DFT results

- bare Cu(111) surface, reaction [C6H6N]* + Hf(MeCp)2Me(OMe) → Me* + [C6H6N]Hf(MeCp)2(OMe) (Hf(MeCp)2Me(OMe) = methoxo(methyl)bis(methylcyclopentadienyl)hafnium) at a full inhibitor layer of aniline (bound by aniline → C6H6N* + ½ H2; 5.4 per nm²), less one molecule per cell,, cell footprint 1.48 nm², gas pressure set to 10 Pa: transition-state theory on optB88-vdW//r2SCAN+rVV10 (remark: not checked against measurements; a higher saddle may lie on the way; a surface atom is drawn up, over an unknown barrier; an inhibitor lifts off the surface, over an unknown barrier; from a constrained structure, not a true saddle; with estimated vibrations) Arrhenius parameter E_a for the rate constant from the adsorbed state at 250 °C 1.38 eV, log10 k_fwd (k_fwd in s⁻¹, adsorbed reactant) at 250 °C -1.7, log10 of the reverse rate constant in s⁻¹ at 250 °C 9.8, log10 of the reactive sticking coefficient at 250 °C -14.9
- bare W(110), reaction HfI4 → HfI3* + I* at a full inhibitor layer of pyridine (bound by pyridine → C5H4N* + ½ H2; 4.7 per nm²), 1.48 nm² cell, gas at 10 Pa: transition-state theory on r2SCAN+rVV10 (remark: not checked against measurements; from a constrained structure, not a true saddle; the inhibitors move aside, over an unknown barrier; with estimated vibrations) Arrhenius parameter E_a for the rate constant from the adsorbed state at 250 °C 0.54 eV, log10 of the first-order pre-exponential factor for reaction of the adsorbed species in s⁻¹ at 250 °C 12.1, log10 k_fwd (k_fwd in s⁻¹, adsorbed reactant) at 250 °C 6.9, log10 of the reverse rate constant in s⁻¹ at 250 °C 12.2, log10 of the forward turnover frequency in s⁻¹ at 250 °C, neglecting the reverse reaction -3.3
- OH-terminated amorphous HfO₂ (6.7 OH nm⁻²), reaction O-H* + HfCl4 → O-HfCl3* + HCl at a full inhibitor layer of iodoethane (bound by EtI → C2H5* + I*; 1.7 per nm²), less one molecule per cell,, cell footprint 1.19 nm², gas pressure set to 10 Pa: transition-state theory on HSE06-D3(BJ)//r2SCAN+rVV10 (remark: not checked against measurements; one patch of a glass that a learned potential made; with estimated vibrations) Arrhenius parameter E_a for the rate constant from the adsorbed state at 250 °C 1.53 eV, log10 k_fwd (k_fwd in s⁻¹, adsorbed reactant) at 250 °C -1.6, log10 of the reverse rate constant in s⁻¹ at 250 °C 4.6, E_a,des of the gaseous product at 250 °C (Arrhenius) 0.54 eV, lg(k_des/s⁻¹) for gaseous product desorption, T = 250 °C 9.0, log10 of the reactive sticking coefficient at 250 °C 0.0
- amorphous SiO2 with 4.1 OH per nm², reaction O-H* + HfCp(NMe2)3 → O-Hf(C5H5)(NMe2)2* + HNMe2 (HfCp(NMe2)3 = (cyclopentadienyl)tris(dimethylamido)hafnium) at a full inhibitor layer of pivalic acid (bound by tBuCOOH + OH* → C5H9O2* + H2O; 2.8 per nm²), less one molecule per cell,, 1.45 nm² cell, gas at 10 Pa: transition-state theory on optB88-vdW//r2SCAN+rVV10 (remark: not checked against measurements; an unconfirmed saddle; one patch of a glass that a learned potential made; the slab has a lower form; with estimated vibrations) Arrhenius parameter E_a for the rate constant from the adsorbed state at 250 °C 0.82 eV, log10 k_fwd (k_fwd in s⁻¹, adsorbed reactant) at 250 °C 2.6, log10 of the reverse rate constant in s⁻¹ at 250 °C 11.9, log10 of the reactive sticking coefficient at 250 °C -4.2
- non-crystalline Si₃N₄ with 4.3 surface NH₂ and 4.3 surface NH per square nanometer, reaction [C2H4S2]H* + HfCl4 → [C2H4S2]HfCl3* + HCl at a full inhibitor layer of 1,2-ethanedithiol (bound by ethanedithiol + NH2* → C2H5S2* + NH3; 3.4 per nm²), cell footprint 1.16 nm², gas pressure set to 10 Pa: transition-state theory on HSE06-D3(BJ)//r2SCAN+rVV10 (remark: not checked against measurements; its edge-sharing tetrahedra may be unusually reactive; one patch of a glass that a learned potential made; the reference layer relaxed to a lower form; the slab has a lower form; with estimated vibrations) Arrhenius parameter E_a for the rate constant from the adsorbed state at 250 °C 1.06 eV, log10 k_fwd (k_fwd in s⁻¹, adsorbed reactant) at 250 °C 2.9, log10 of the reverse rate constant in s⁻¹ at 250 °C 12.2, log10 of the reactive sticking coefficient at 250 °C -2.6
- clean TiN (100) facet, reaction Mo(C6H6)2 → C12H11Mo* + H* (by C-H scission, on the surface's metal atoms) at a full inhibitor layer of aniline (bound by aniline → C6H6N* + ½ H2; 4.5 per nm²), less one molecule per cell,, cell footprint 1.78 nm², gas pressure set to 10 Pa: transition-state theory on rev-vdW-DF2//r2SCAN+rVV10 (remark: not checked against measurements; other bonds change too; with estimated vibrations) Arrhenius parameter E_a for the rate constant from the adsorbed state at 250 °C 0.94 eV, log10 k_fwd (k_fwd in s⁻¹, adsorbed reactant) at 250 °C 3.7
- bare Mo(110), reaction Mo(cht)(CO)3 → Mo(cht)(CO)3* (between the inhibitors; Mo(cht)(CO)3 = tricarbonyl(cycloheptatriene)molybdenum) at a full inhibitor layer of ethanol (bound by EtOH → C2H5O* + ½ H2; 5.9 per nm²), less one molecule per cell,, 1.54 nm² cell, gas at 10 Pa: transition-state theory on rev-vdW-DF2//r2SCAN+rVV10 (remark: not checked against measurements; from a constrained structure, not a true saddle; the inhibitors move aside, over an unknown barrier; the reference layer relaxed to a lower form; the top may be a constrained point on the way into the layer; with estimated vibrations) Arrhenius parameter E_a for the rate constant from the adsorbed state at 250 °C 1.23 eV, log10 k_fwd (k_fwd in s⁻¹, adsorbed reactant) at 250 °C -1.8, log10 of the reverse rate constant in s⁻¹ at 250 °C -30.1, log10 of the reactive sticking coefficient at 250 °C -16.0
- bare Ru(0001) surface, reaction C6H13S* + H2O → HexSH + OH* at a full inhibitor layer of hexanethiol (bound by HexSH → C6H13S* + ½ H2; 5.7 per nm²), cell footprint 1.57 nm², gas pressure set to 10 Pa: transition-state theory on rev-vdW-DF2//r2SCAN+rVV10 (remark: r2SCAN+rVV10 missed its lab check on layers' densities and losses; a higher saddle may lie on the way) Arrhenius parameter E_a for the rate constant from the adsorbed state at 250 °C 1.17 eV, log10 k_fwd (k_fwd in s⁻¹, adsorbed reactant) at 250 °C 0.8, log10 of the reverse rate constant in s⁻¹ at 250 °C 11.8, log10 of the reactive sticking coefficient at 250 °C -20.5